Relaxed structures from a DFT study of Ta substituting for Si at the coincidence interface of Si-terminated CoSi2(111) with Ta-terminated WC-type TaN(0001)

They can include metastable forms and reference structures, such as a clean host or a free molecule. Learned potentials proposed many of the starting structures, and made any amorphous part.

A periodic cell (Co35N36Si70Ta48), relaxed in r2SCAN with the first 45 atoms held:
189
Lattice="9.3964 3.255 0 -7.5171 6.51 0 -0.1639 0.9145 26.5371" pbc="T T T"
Si 1.687 0.742 0.128
Si -0.131 4.011 0.103
Si 3.576 4.045 0.129
Si 7.318 3.988 0.099
Si -3.946 4.058 0.101
Si -2.024 7.272 0.135
Si 1.707 7.274 0.096
N 1.868 2.199 21.622
N -0.972 2.737 21.575
N 6.531 3.838 21.599
N 3.727 4.382 21.619
N 0.939 4.903 21.608
N -1.88 5.462 21.583
N -4.708 6.033 21.604
N 5.61 6.568 21.572
N -2.832 8.194 21.626
N 2.803 7.103 21.67
N -0.011 7.632 21.677
N 1.852 9.805 21.669
Ta 0.573 3.221 23.025
Ta 5.259 4.99 23.018
Ta -3.072 6.56 23.031
Ta -2.212 3.837 23.082
Ta 8.086 4.396 23.073
Ta 2.438 5.461 23.113
Ta -0.325 5.97 23.085
Ta -5.94 7.055 23.11
Ta 4.397 7.661 23.074
Ta -1.253 8.77 23.114
Ta 3.425 2.756 23.169
Ta 1.547 8.18 23.328
Si 5.187 3.729 25.204
Si 1.699 3.808 25.207
Si 3.328 7.011 25.234
Si -0.369 7.232 25.238
Si -4.138 7.261 25.209
Si 1.672 10.322 25.232
Si -2.219 3.852 25.54
Co -0.35 2.758 25.626
Co -2.204 6.015 25.647
Co 5.301 6.028 25.629
Co -5.937 5.936 25.697
Co 1.456 6.027 25.702
Co -0.284 9.345 25.703
Co 3.421 2.764 26.134
Si -0.164 1.896 1.573
Si -5.801 5.151 1.589
Si -2.029 5.156 1.579
Si 1.704 5.167 1.586
Si 5.47 5.174 1.572
Si -0.159 8.426 1.588
Si 3.603 1.926 1.79
Co -0.162 4.073 2.349
Co 7.354 4.103 2.345
Co 1.693 0.813 2.375
Co -3.909 4.087 2.352
Co 3.592 4.135 2.38
Co -2.005 7.319 2.381
Co 1.71 7.345 2.353
Si 5.487 3.021 3.122
Si -2.037 3.023 3.183
Si 1.711 3.015 3.164
Si -0.14 6.244 3.161
Si -3.914 6.26 3.166
Si 3.598 6.3 3.151
Si 1.695 9.519 3.16
Si 1.731 0.901 4.68
Si -0.154 4.146 4.664
Si -3.901 4.165 4.673
Si 3.582 4.177 4.68
Si 7.381 4.191 4.663
Si -2.036 7.411 4.679
Si 1.712 7.417 4.671
Co 5.488 3.108 5.384
Co 3.598 6.363 5.433
Co -2.017 3.116 5.508
Co 1.713 3.067 5.461
Co -3.91 6.339 5.462
Co -0.169 6.305 5.461
Co 1.737 9.615 5.45
Si -0.157 8.509 6.113
Si 3.617 2.022 6.188
Si 1.731 5.25 6.201
Si -5.787 5.272 6.236
Si 5.481 5.282 6.179
Si -0.15 2.023 6.275
Si -2.046 5.282 6.298
Si 5.491 3.174 7.645
Si -3.935 6.449 7.726
Si 3.605 6.399 7.707
Si 1.76 9.677 7.725
Si 1.726 3.122 7.757
Si -2.004 3.236 7.817
Si -0.17 6.326 7.759
Co -0.157 8.544 8.369
Co 3.677 2.149 8.489
Co -5.797 5.317 8.548
Co 1.755 5.274 8.503
Co 5.483 5.356 8.488
Co -0.153 2.087 8.672
Co -2.126 5.408 8.68
Si 7.323 4.199 8.988
Si 1.731 7.468 9.065
Si 1.831 0.99 9.225
Si -3.943 4.215 9.281
Si 3.683 4.287 9.301
Si -1.951 7.569 9.285
Si -0.148 4.354 9.446
Si 0.016 8.655 10.61
Si 0.336 2.269 10.84
Si 3.953 2.275 10.756
Si 1.977 5.442 10.755
Si 5.738 5.447 10.782
Si -3.379 6.129 10.871
Co 7.789 4.367 11.118
Co 2.111 7.768 11.234
Co -5.267 7.56 11.473
Co 3.937 4.321 11.82
Co -1.813 7.672 11.829
Co 0.275 4.449 11.899
Co -3.576 4.119 12.141
Si -1.545 2.955 12.239
Si 2.067 3.196 12.243
Si 6.014 3.411 12.207
Si -5.389 5.517 12.225
Si 3.734 6.46 12.202
Si 0.397 6.818 12.18
Si 1.893 9.833 12.173
Si -1.698 5.4 12.322
Ta 3.446 2.672 14.309
Ta 8.075 4.325 14.271
Ta 5.272 4.902 14.289
Ta 2.475 5.369 14.279
Ta -3.155 6.495 14.3
Ta -5.968 7.073 14.332
Ta 1.588 8.101 14.286
Ta 0.55 3.248 14.38
Ta -0.326 5.948 14.432
Ta -1.262 8.619 14.39
Ta -2.252 3.82 14.47
Ta 4.373 7.606 14.473
N 1.865 2.188 15.802
N -0.978 2.696 15.839
N 6.537 3.793 15.781
N 3.74 4.338 15.777
N 0.914 4.857 15.839
N -4.732 5.993 15.839
N 2.788 7.028 15.816
N 0.013 7.596 15.836
N -2.825 8.124 15.823
N 1.851 9.764 15.775
N -1.918 5.45 15.865
N 5.614 6.506 15.875
Ta 8.119 4.341 17.25
Ta 3.425 2.721 17.252
Ta 0.604 3.257 17.271
Ta -2.218 3.805 17.296
Ta 5.3 4.886 17.254
Ta 2.484 5.429 17.257
Ta -0.329 5.979 17.291
Ta -3.157 6.529 17.271
Ta -5.978 7.067 17.262
Ta 4.356 7.606 17.293
Ta 1.546 8.146 17.268
Ta -1.269 8.69 17.27
N 1.863 2.186 18.717
N -0.962 2.72 18.718
N 6.555 3.813 18.71
N 3.732 4.356 18.711
N 0.926 4.9 18.72
N -1.897 5.45 18.726
N -4.724 5.994 18.721
N 5.61 6.527 18.723
N 2.79 7.073 18.733
N -0.012 7.618 18.737
N -2.84 8.164 18.719
N 1.855 9.779 18.724
Ta 3.425 2.743 20.183
Ta 0.611 3.279 20.163
Ta -2.213 3.827 20.164
Ta 8.118 4.36 20.172
Ta 5.298 4.909 20.156
Ta 2.487 5.457 20.184
Ta -0.322 5.998 20.185
Ta -3.151 6.547 20.166
Ta -5.976 7.083 20.184
Ta 4.357 7.634 20.18
Ta 1.546 8.168 20.229
Ta -1.271 8.708 20.187

A periodic cell (Co35N36Si69Ta49), relaxed in r2SCAN with the first 45 atoms held:
189
Lattice="9.3964 3.255 0 -7.5171 6.51 0 -0.1639 0.9145 26.5371" pbc="T T T"
Si 1.687 0.742 0.128
Si -0.131 4.011 0.103
Si 3.576 4.045 0.129
Si 7.318 3.988 0.099
Si -3.946 4.058 0.101
Si -2.024 7.272 0.135
Si 1.707 7.274 0.096
N 1.868 2.199 21.622
N -0.972 2.737 21.575
N 6.531 3.838 21.599
N 3.727 4.382 21.619
N 0.939 4.903 21.608
N -1.88 5.462 21.583
N -4.708 6.033 21.604
N 5.61 6.568 21.572
N -2.832 8.194 21.626
N 2.803 7.103 21.67
N -0.011 7.632 21.677
N 1.852 9.805 21.669
Ta 0.573 3.221 23.025
Ta 5.259 4.99 23.018
Ta -3.072 6.56 23.031
Ta -2.212 3.837 23.082
Ta 8.086 4.396 23.073
Ta 2.438 5.461 23.113
Ta -0.325 5.97 23.085
Ta -5.94 7.055 23.11
Ta 4.397 7.661 23.074
Ta -1.253 8.77 23.114
Ta 3.425 2.756 23.169
Ta 1.547 8.18 23.328
Si 5.187 3.729 25.204
Si 1.699 3.808 25.207
Si 3.328 7.011 25.234
Si -0.369 7.232 25.238
Si -4.138 7.261 25.209
Si 1.672 10.322 25.232
Si -2.219 3.852 25.54
Co -0.35 2.758 25.626
Co -2.204 6.015 25.647
Co 5.301 6.028 25.629
Co -5.937 5.936 25.697
Co 1.456 6.027 25.702
Co -0.284 9.345 25.703
Co 3.421 2.764 26.134
Si -0.176 1.84 1.571
Si -5.809 5.096 1.582
Si -2.039 5.106 1.577
Si 1.701 5.106 1.585
Si 5.461 5.114 1.571
Si -0.163 8.364 1.586
Si 3.589 1.847 1.788
Co -3.922 4.022 2.341
Co -0.172 4.008 2.346
Co 7.342 4.027 2.341
Co 1.709 7.27 2.347
Co 1.673 0.742 2.377
Co 3.589 4.056 2.378
Co -2.012 7.254 2.385
Si -2.051 2.935 3.14
Si 1.702 2.933 3.149
Si 3.593 6.214 3.145
Si 1.681 9.429 3.147
Si 5.478 2.94 3.151
Si -3.925 6.18 3.15
Si -0.146 6.167 3.155
Si -3.932 4.025 4.658
Si -0.17 4.012 4.665
Si 3.594 4.018 4.681
Si 7.347 4.026 4.66
Si -5.81 7.267 4.68
Si -2.039 7.273 4.689
Si 1.704 7.264 4.666
Co -2.061 2.944 5.435
Co 1.717 2.928 5.434
Co 5.481 2.939 5.436
Co -3.923 6.195 5.435
Co -0.168 6.173 5.448
Co 3.59 6.185 5.428
Co 1.701 9.435 5.433
Si -0.175 1.849 6.161
Si 3.602 1.852 6.21
Si -2.051 5.106 6.231
Si 1.717 5.098 6.206
Si 5.466 5.105 6.219
Si -0.169 8.348 6.212
Si 3.593 8.353 6.17
Si 1.715 2.922 7.723
Si 5.489 2.938 7.718
Si -2.089 2.959 7.732
Si -3.898 6.216 7.719
Si -0.174 6.173 7.738
Si 3.588 6.163 7.722
Si 1.714 9.434 7.724
Co -0.222 1.875 8.475
Co 3.634 1.876 8.528
Co 1.71 5.084 8.514
Co 5.448 5.09 8.547
Co -0.174 8.334 8.526
Co 3.648 8.335 8.454
Co -2.069 5.121 8.568
Si -5.806 7.269 9.142
Si 1.754 7.277 9.208
Si -3.898 3.989 9.337
Si 3.573 4.019 9.332
Si 7.307 3.982 9.281
Si -0.184 4.074 9.304
Si -2.037 7.266 9.34
Si 3.698 8.335 10.711
Si 3.633 1.808 10.777
Ta -0.18 1.869 10.835
Si -2.048 5.106 10.843
Si 1.725 5.089 10.776
Si 5.466 5.065 10.812
Si -0.167 8.335 10.77
Co -5.744 7.247 11.38
Co 1.836 7.298 11.467
Co 7.265 3.871 11.749
Co -3.831 3.932 11.824
Co -0.186 4.12 11.829
Co 3.563 4.074 11.78
Co -2.052 7.185 11.903
Si 0.034 6.38 12.124
Si 5.32 2.897 12.187
Si 3.644 6.252 12.157
Si 1.838 9.443 12.249
Si -2.046 2.756 12.285
Si 1.793 2.825 12.274
Si -4.1 6.124 12.274
Ta 5.315 4.942 14.143
Ta 3.447 2.798 14.321
Ta 8.138 4.356 14.31
Ta 2.451 5.446 14.303
Ta -5.94 7.118 14.258
Ta 4.385 7.666 14.333
Ta 0.532 3.303 14.406
Ta -2.229 3.909 14.435
Ta 1.55 8.099 14.375
Ta -1.206 8.684 14.372
Ta -0.399 5.975 14.462
Ta -3.094 6.594 14.477
N 1.868 2.224 15.794
N -0.987 2.745 15.846
N 6.564 3.85 15.764
N 3.742 4.392 15.755
N -4.72 6.023 15.82
N 5.597 6.561 15.795
N 2.808 7.072 15.816
N 1.868 9.793 15.786
N 0.912 4.908 15.868
N -1.915 5.479 15.933
N -0.006 7.626 15.877
N -2.817 8.209 15.86
Ta 5.302 4.927 17.219
Ta -5.973 7.096 17.25
Ta 3.429 2.761 17.257
Ta 0.607 3.29 17.278
Ta -2.221 3.833 17.289
Ta 8.124 4.378 17.252
Ta 2.489 5.465 17.259
Ta -0.327 6.009 17.316
Ta -3.159 6.565 17.306
Ta 4.356 7.637 17.259
Ta 1.553 8.179 17.283
Ta -1.268 8.732 17.278
N 1.866 2.207 18.717
N -0.963 2.744 18.72
N 6.555 3.844 18.705
N 3.739 4.384 18.706
N 0.93 4.922 18.729
N -1.896 5.467 18.739
N -4.728 6.012 18.72
N 5.607 6.55 18.707
N 2.798 7.096 18.733
N -0.01 7.644 18.748
N -2.837 8.195 18.732
N 1.86 9.803 18.726
Ta 5.299 4.924 20.148
Ta 3.426 2.757 20.184
Ta 0.611 3.291 20.164
Ta -2.214 3.837 20.163
Ta 8.118 4.372 20.171
Ta 2.49 5.47 20.185
Ta -0.321 6.01 20.192
Ta -3.151 6.559 20.173
Ta -5.974 7.094 20.183
Ta 4.359 7.645 20.173
Ta 1.548 8.181 20.232
Ta -1.27 8.723 20.19

A periodic cell (Co35N36Si69Ta49), relaxed in r2SCAN with the first 45 atoms held:
189
Lattice="9.3964 3.255 0 -7.5171 6.51 0 -0.1639 0.9145 26.5371" pbc="T T T"
Si 1.687 0.742 0.128
Si -0.131 4.011 0.103
Si 3.576 4.045 0.129
Si 7.318 3.988 0.099
Si -3.946 4.058 0.101
Si -2.024 7.272 0.135
Si 1.707 7.274 0.096
N 1.868 2.199 21.622
N -0.972 2.737 21.575
N 6.531 3.838 21.599
N 3.727 4.382 21.619
N 0.939 4.903 21.608
N -1.88 5.462 21.583
N -4.708 6.033 21.604
N 5.61 6.568 21.572
N -2.832 8.194 21.626
N 2.803 7.103 21.67
N -0.011 7.632 21.677
N 1.852 9.805 21.669
Ta 0.573 3.221 23.025
Ta 5.259 4.99 23.018
Ta -3.072 6.56 23.031
Ta -2.212 3.837 23.082
Ta 8.086 4.396 23.073
Ta 2.438 5.461 23.113
Ta -0.325 5.97 23.085
Ta -5.94 7.055 23.11
Ta 4.397 7.661 23.074
Ta -1.253 8.77 23.114
Ta 3.425 2.756 23.169
Ta 1.547 8.18 23.328
Si 5.187 3.729 25.204
Si 1.699 3.808 25.207
Si 3.328 7.011 25.234
Si -0.369 7.232 25.238
Si -4.138 7.261 25.209
Si 1.672 10.322 25.232
Si -2.219 3.852 25.54
Co -0.35 2.758 25.626
Co -2.204 6.015 25.647
Co 5.301 6.028 25.629
Co -5.937 5.936 25.697
Co 1.456 6.027 25.702
Co -0.284 9.345 25.703
Co 3.421 2.764 26.134
Si -0.179 1.84 1.568
Si -5.812 5.098 1.578
Si -2.041 5.108 1.574
Si 1.698 5.108 1.581
Si 5.459 5.117 1.566
Si -0.167 8.368 1.583
Si 3.586 1.849 1.789
Co -3.925 4.024 2.336
Co -0.174 4.01 2.34
Co 7.336 4.031 2.338
Co 1.704 7.275 2.341
Co 1.671 0.743 2.371
Co 3.585 4.058 2.371
Co -2.016 7.26 2.381
Si -2.055 2.939 3.137
Si 1.697 2.934 3.145
Si 5.473 2.944 3.149
Si -3.929 6.181 3.146
Si -0.151 6.169 3.145
Si 3.589 6.219 3.13
Si 1.676 9.435 3.141
Si -3.936 4.029 4.648
Si 1.701 0.764 4.669
Si -0.172 4.018 4.655
Si 3.582 4.021 4.668
Si 7.329 4.031 4.654
Si -2.046 7.279 4.68
Si 1.695 7.273 4.653
Co 1.713 2.932 5.43
Co 5.453 2.94 5.439
Co -2.062 2.953 5.43
Co -3.921 6.201 5.431
Co -0.174 6.182 5.436
Co 3.579 6.185 5.408
Co 1.687 9.447 5.422
Si 3.581 8.36 6.127
Si -0.184 1.857 6.161
Si 3.586 1.853 6.22
Si -2.05 5.111 6.226
Si 1.705 5.102 6.195
Si 5.463 5.115 6.197
Si -0.185 8.36 6.187
Si 1.711 2.94 7.704
Si -2.088 2.97 7.722
Si 5.457 2.959 7.715
Si -3.89 6.215 7.707
Si -0.178 6.18 7.721
Si 3.568 6.155 7.687
Si 1.682 9.444 7.7
Co 3.64 8.323 8.394
Co -0.209 1.897 8.458
Co 1.7 5.077 8.515
Co 5.434 5.12 8.519
Co -0.209 8.354 8.49
Co 3.604 1.875 8.574
Co -2.053 5.13 8.577
Si -5.847 7.248 9.02
Si 1.728 7.285 9.126
Si 7.329 4.029 9.22
Si -3.887 4.014 9.3
Si 3.58 4.043 9.331
Si -0.189 4.061 9.316
Si -2.054 7.277 9.33
Si 3.715 8.332 10.635
Si -0.193 1.971 10.694
Si -0.207 8.367 10.735
Si 3.682 1.91 10.821
Si 1.712 5.054 10.771
Si 5.444 5.146 10.779
Si -2.042 5.151 10.85
Co -5.765 7.349 11.21
Co 1.822 7.283 11.365
Co 7.284 3.99 11.553
Co -3.817 3.988 11.824
Co -0.178 4.134 11.803
Co 3.559 4.092 11.817
Co -2.098 7.252 11.947
Si 0.004 6.392 12.091
Ta 1.833 9.502 12.149
Si -1.943 2.771 12.228
Si 1.713 2.824 12.225
Si 5.396 2.989 12.175
Si 3.633 6.283 12.156
Si -4.191 6.199 12.251
Ta 5.323 4.938 14.162
Ta 3.461 2.783 14.292
Ta 2.469 5.441 14.323
Ta -5.942 7.132 14.322
Ta 4.369 7.679 14.321
Ta 0.541 3.305 14.409
Ta -2.221 3.894 14.413
Ta 8.122 4.372 14.369
Ta -0.382 5.963 14.446
Ta 1.543 8.103 14.418
Ta -1.179 8.69 14.371
Ta -3.094 6.581 14.458
N 1.873 2.23 15.805
N 6.553 3.842 15.795
N 3.747 4.385 15.757
N -4.717 6.02 15.83
N 5.599 6.562 15.788
N 2.817 7.062 15.833
N -2.814 8.197 15.848
N 1.87 9.798 15.82
N -0.98 2.751 15.86
N 0.918 4.907 15.873
N -1.91 5.474 15.919
N -0.01 7.621 15.887
Ta 5.303 4.926 17.225
Ta 3.433 2.759 17.253
Ta 0.611 3.292 17.284
Ta -2.219 3.834 17.286
Ta 8.125 4.379 17.271
Ta 2.493 5.463 17.265
Ta -0.326 6.006 17.314
Ta -3.156 6.562 17.299
Ta -5.969 7.096 17.267
Ta 4.362 7.635 17.261
Ta 1.555 8.178 17.297
Ta -1.269 8.729 17.282
N 1.87 2.208 18.721
N -0.962 2.747 18.725
N 6.554 3.842 18.712
N 3.741 4.382 18.709
N 0.931 4.922 18.732
N -1.895 5.466 18.738
N -4.723 6.011 18.724
N 5.609 6.55 18.708
N 2.8 7.094 18.737
N -2.837 8.192 18.731
N 1.861 9.802 18.738
N -0.011 7.641 18.75
Ta 5.299 4.924 20.15
Ta 3.427 2.756 20.185
Ta 0.612 3.291 20.167
Ta -2.213 3.838 20.163
Ta 8.119 4.372 20.176
Ta 2.491 5.469 20.187
Ta -0.32 6.009 20.193
Ta -3.15 6.558 20.172
Ta -5.973 7.094 20.187
Ta 4.361 7.645 20.175
Ta 1.549 8.179 20.236
Ta -1.27 8.722 20.192

A slab (Co35N36Si69Ta49), relaxed in r2SCAN with the first 45 atoms held:
189
Lattice="9.3964 3.255 0 -7.5171 6.51 0 0 0 37.41" pbc="T T F"
N -0.974 2.744 13.722
N -3.788 3.32 13.722
N 6.529 3.841 13.749
N 0.934 4.908 13.749
N -1.882 5.469 13.722
N -4.71 6.039 13.749
N -0.03 0.044 13.817
N 4.682 1.687 13.768
N 1.865 2.205 13.768
N 3.722 4.386 13.768
N 2.799 7.108 13.817
N -0.016 7.635 13.817
Ta -1.312 1.146 15.223
Ta 0.571 3.227 15.17
Ta -2.215 3.844 15.227
Ta -5.002 4.412 15.223
Ta 5.255 4.995 15.17
Ta -0.329 5.974 15.223
Ta -3.073 6.565 15.17
Ta 1.574 0.55 15.258
Ta 6.261 2.263 15.258
Ta 3.423 2.759 15.314
Ta 2.434 5.465 15.258
Ta 1.544 8.184 15.473
Si -0.207 0.553 17.38
Si 5.188 3.728 17.352
Si 1.702 3.803 17.352
Si 3.328 7.006 17.38
Si -0.368 7.228 17.38
Si -4.138 7.257 17.352
Si -2.215 3.844 17.686
Co -0.345 2.753 17.779
Co 7.234 2.831 17.846
Co -5.937 5.933 17.846
Co -2.204 6.009 17.779
Co 1.456 6.023 17.846
Co 5.302 6.026 17.779
Co 3.423 2.759 18.279
Si 1.526 1.652 18.813
Si -0.294 4.922 18.784
Si 7.155 4.897 18.784
Si -4.108 4.968 18.784
Si 3.413 4.956 18.813
Si -2.187 8.18 18.813
Si 1.544 8.184 18.778
Ta 1.543 0.589 6.504
Ta -1.275 1.131 6.503
Ta 6.243 2.217 6.504
Ta 3.423 2.76 6.502
Ta 0.605 3.303 6.5
Ta -2.215 3.845 6.498
Ta -5.035 4.388 6.503
Ta 5.302 4.929 6.5
Ta 2.483 5.473 6.504
Ta -0.335 6.016 6.503
Ta -3.155 6.558 6.5
Ta 1.544 8.185 6.509
N -0.022 0.045 7.983
N 4.677 1.676 7.978
N 1.858 2.216 7.978
N -0.962 2.758 7.975
N -3.782 3.303 7.975
N 6.555 3.844 7.978
N 3.735 4.387 7.978
N 0.918 4.93 7.978
N -1.9 5.473 7.975
N -4.722 6.015 7.978
N 2.795 7.101 7.982
N -0.02 7.643 7.983
Ta 1.543 0.589 9.411
Ta -1.275 1.13 9.408
Ta 6.243 2.216 9.411
Ta 3.423 2.759 9.408
Ta 0.605 3.301 9.403
Ta -2.215 3.844 9.399
Ta -5.036 4.388 9.407
Ta 5.301 4.929 9.403
Ta 2.483 5.473 9.411
Ta -0.334 6.016 9.408
Ta -3.154 6.558 9.403
Ta 1.544 8.184 9.422
N -0.024 0.041 10.879
N 4.678 1.679 10.865
N 1.86 2.214 10.865
N -0.964 2.755 10.857
N -3.784 3.306 10.856
N 6.554 3.842 10.861
N 3.732 4.386 10.865
N 0.92 4.93 10.861
N -1.896 5.473 10.856
N -4.722 6.017 10.861
N 2.793 7.104 10.879
N -0.017 7.643 10.879
Ta 1.541 0.589 12.33
Ta -1.28 1.123 12.32
Ta 6.244 2.214 12.33
Ta 3.423 2.759 12.33
Ta 0.607 3.297 12.303
Ta -2.215 3.844 12.298
Ta -5.039 4.396 12.32
Ta 5.297 4.929 12.304
Ta 2.485 5.475 12.331
Ta -0.325 6.014 12.32
Ta -3.152 6.562 12.303
Ta 1.544 8.184 12.375
Si -0.34 2.752 20.263
Si 7.189 2.765 20.268
Si -5.973 6.008 20.272
Si -2.203 6.016 20.259
Si 1.537 6.019 20.269
Si 5.297 6.025 20.257
Si 3.427 2.762 20.475
Co -4.086 4.933 21.031
Co -0.336 4.924 21.032
Co 7.174 4.938 21.029
Co 1.542 8.186 21.036
Co 1.511 1.657 21.073
Co 3.425 4.973 21.069
Co -2.176 8.165 21.07
Si -0.364 0.581 21.842
Si -2.213 3.848 21.83
Si 1.538 3.849 21.846
Si 5.311 3.85 21.841
Si -4.091 7.094 21.845
Si -0.311 7.082 21.849
Si 3.424 7.131 21.841
Si 1.542 1.677 23.39
Si -4.097 4.938 23.351
Si -0.335 4.93 23.355
Si 3.427 4.932 23.375
Si 7.186 4.939 23.351
Si -2.208 8.186 23.379
Si 1.548 8.188 23.36
Co -0.343 0.594 24.133
Co 1.547 3.849 24.134
Co -2.222 3.854 24.124
Co 5.313 3.851 24.13
Co -4.093 7.101 24.135
Co -0.327 7.096 24.143
Co 3.427 7.102 24.131
Si -0.342 2.769 24.902
Si 3.433 2.765 24.91
Si 7.181 2.755 24.899
Si -5.977 6.013 24.908
Si -2.209 6.017 24.894
Si 1.547 6.02 24.9
Si 5.303 6.018 24.895
Si -0.351 0.578 26.43
Si -2.243 3.869 26.429
Si 1.542 3.868 26.428
Si 5.337 3.861 26.43
Si -4.072 7.096 26.429
Si -0.331 7.1 26.449
Si 3.424 7.07 26.433
Co -0.38 2.782 27.213
Co 3.465 2.79 27.218
Co 7.187 2.752 27.205
Co -5.968 5.971 27.215
Co -2.208 6.024 27.202
Co 1.542 6.018 27.205
Co 5.305 6.015 27.206
Si -4.079 4.926 28.002
Si -0.337 4.939 28.003
Si 3.425 4.944 28.008
Si 7.172 4.921 28.004
Si -2.203 8.188 28.008
Si 1.545 8.176 28.007
Ta 1.545 1.679 28.065
Si 7.199 2.757 29.511
Si -2.218 6.032 29.508
Si 1.538 6.006 29.511
Si 5.303 6.015 29.52
Si -0.386 2.784 29.577
Si 3.472 2.793 29.578
Si -5.965 5.961 29.577
Co -4.069 4.923 30.295
Co -0.349 4.943 30.297
Co 7.165 4.916 30.297
Co 3.421 4.953 30.302
Co -2.194 8.192 30.304
Co 1.544 8.168 30.302
Co 1.545 1.676 30.422
Si -0.354 0.575 30.979
Si -2.215 3.837 30.967
Si 1.537 3.873 30.977
Si 5.294 3.853 30.971
Si -4.069 7.095 30.978
Si -0.333 7.101 30.961
Si 3.434 7.107 30.97

A slab (Co35N36Si69Ta49), relaxed in r2SCAN with the first 45 atoms held:
189
Lattice="9.3964 3.255 0 -7.5171 6.51 0 0 0 37.41" pbc="T T F"
N -0.974 2.744 13.722
N -3.788 3.32 13.722
N 6.529 3.841 13.749
N 0.934 4.908 13.749
N -1.882 5.469 13.722
N -4.71 6.039 13.749
N -0.03 0.044 13.817
N 4.682 1.687 13.768
N 1.865 2.205 13.768
N 3.722 4.386 13.768
N 2.799 7.108 13.817
N -0.016 7.635 13.817
Ta -1.312 1.146 15.223
Ta 0.571 3.227 15.17
Ta -2.215 3.844 15.227
Ta -5.002 4.412 15.223
Ta 5.255 4.995 15.17
Ta -0.329 5.974 15.223
Ta -3.073 6.565 15.17
Ta 1.574 0.55 15.258
Ta 6.261 2.263 15.258
Ta 3.423 2.759 15.314
Ta 2.434 5.465 15.258
Ta 1.544 8.184 15.473
Si -0.207 0.553 17.38
Si 5.188 3.728 17.352
Si 1.702 3.803 17.352
Si 3.328 7.006 17.38
Si -0.368 7.228 17.38
Si -4.138 7.257 17.352
Si -2.215 3.844 17.686
Co -0.345 2.753 17.779
Co 7.234 2.831 17.846
Co -5.937 5.933 17.846
Co -2.204 6.009 17.779
Co 1.456 6.023 17.846
Co 5.302 6.026 17.779
Co 3.423 2.759 18.279
Si 1.526 1.652 18.813
Si -0.294 4.922 18.784
Si 7.155 4.897 18.784
Si -4.108 4.968 18.784
Si 3.413 4.956 18.813
Si -2.187 8.18 18.813
Si 1.544 8.184 18.778
Ta 1.543 0.589 6.506
Ta -1.275 1.131 6.505
Ta 6.243 2.217 6.506
Ta 3.423 2.76 6.504
Ta 0.605 3.302 6.502
Ta -2.215 3.845 6.5
Ta -5.035 4.388 6.505
Ta 5.302 4.929 6.502
Ta 2.483 5.473 6.506
Ta -0.335 6.016 6.505
Ta -3.155 6.558 6.502
Ta 1.544 8.185 6.511
N -0.022 0.045 7.984
N 4.677 1.676 7.98
N 1.858 2.216 7.979
N -0.962 2.758 7.977
N -3.782 3.303 7.977
N 6.555 3.844 7.98
N 3.735 4.387 7.98
N 0.918 4.93 7.98
N -1.901 5.473 7.977
N -4.721 6.015 7.98
N 2.795 7.101 7.984
N -0.02 7.643 7.984
Ta 1.543 0.589 9.412
Ta -1.275 1.13 9.409
Ta 6.243 2.216 9.412
Ta 3.423 2.759 9.409
Ta 0.605 3.301 9.405
Ta -2.215 3.844 9.4
Ta -5.036 4.388 9.409
Ta 5.301 4.929 9.405
Ta 2.483 5.473 9.412
Ta -0.334 6.016 9.409
Ta -3.154 6.558 9.405
Ta 1.544 8.184 9.424
N -0.024 0.041 10.88
N 4.677 1.679 10.866
N 1.86 2.214 10.866
N -0.964 2.755 10.857
N -3.784 3.306 10.857
N 6.554 3.842 10.863
N 3.732 4.386 10.866
N 0.92 4.93 10.862
N -1.897 5.473 10.857
N -4.722 6.017 10.862
N 2.793 7.104 10.88
N -0.017 7.643 10.88
Ta 1.541 0.589 12.331
Ta -1.28 1.123 12.32
Ta 6.244 2.214 12.331
Ta 3.423 2.759 12.331
Ta 0.607 3.297 12.304
Ta -2.215 3.844 12.299
Ta -5.039 4.396 12.32
Ta 5.297 4.929 12.304
Ta 2.485 5.475 12.331
Ta -0.325 6.014 12.32
Ta -3.152 6.562 12.304
Ta 1.544 8.184 12.376
Si -0.341 2.748 20.259
Si 7.19 2.762 20.269
Si -5.972 6.007 20.268
Si -2.202 6.014 20.259
Si 1.538 6.017 20.269
Si 5.297 6.023 20.259
Si 3.424 2.758 20.471
Co -4.086 4.932 21.031
Co -0.336 4.92 21.031
Co 7.174 4.933 21.03
Co 1.546 8.183 21.035
Co 1.509 1.654 21.069
Co 3.424 4.969 21.071
Co -2.178 8.163 21.07
Si -0.363 0.577 21.839
Si -2.215 3.842 21.829
Si 1.537 3.846 21.842
Si 5.308 3.848 21.843
Si -4.093 7.091 21.842
Si -0.31 7.08 21.841
Si 3.429 7.127 21.842
Si 1.543 1.672 23.377
Si -4.088 4.931 23.355
Si -0.332 4.927 23.356
Si 3.426 4.935 23.381
Si 7.181 4.93 23.352
Si -2.208 8.179 23.38
Si 1.547 8.183 23.358
Co -0.342 0.587 24.126
Co -2.212 3.844 24.121
Co 1.545 3.845 24.131
Co 5.306 3.84 24.132
Co -4.091 7.098 24.13
Co -0.327 7.092 24.13
Co 3.431 7.108 24.131
Si -0.336 2.758 24.885
Si 3.425 2.758 24.898
Si 7.182 2.753 24.892
Si -5.974 6.017 24.892
Si -2.211 6.011 24.899
Si 1.553 6.014 24.893
Si 5.306 6.013 24.888
Si -0.334 0.586 26.433
Si -2.211 3.844 26.431
Si 1.547 3.846 26.434
Si 5.303 3.836 26.436
Si -4.088 7.099 26.434
Si -0.33 7.09 26.435
Si 3.434 7.101 26.437
Co -0.332 2.752 27.184
Co 3.418 2.76 27.199
Co 7.189 2.754 27.19
Co -5.974 6.017 27.19
Co -2.211 6.011 27.217
Co 1.559 6.017 27.194
Co 5.31 6.003 27.191
Si 1.547 1.671 27.993
Si -4.112 4.917 27.979
Si -0.309 4.913 27.978
Si 3.43 4.925 27.987
Si 7.188 4.923 27.986
Si -2.21 8.204 27.983
Si 1.548 8.182 27.992
Si 7.192 2.749 29.488
Si -0.341 2.752 29.482
Si 3.426 2.758 29.495
Si -5.967 6.023 29.487
Si 1.552 6.012 29.493
Si 5.308 6.01 29.491
Ta -2.21 6.009 29.677
Co 1.522 1.688 30.294
Co -4.163 4.893 30.319
Co -0.265 4.876 30.317
Co 3.431 4.928 30.296
Co 7.185 4.898 30.285
Co 1.574 8.193 30.291
Co -2.202 8.258 30.324
Si -0.334 0.586 30.927
Si -2.223 3.735 30.991
Si 1.633 3.817 30.98
Si 5.293 3.922 30.978
Si 3.364 7.04 30.981
Si -0.234 7.138 30.992
Si -4.175 7.16 30.993
